Calculated properties

1. C12H9ClN2S [P-1]: r2SCAN+rVV10 formation energy 0.01 eV per atom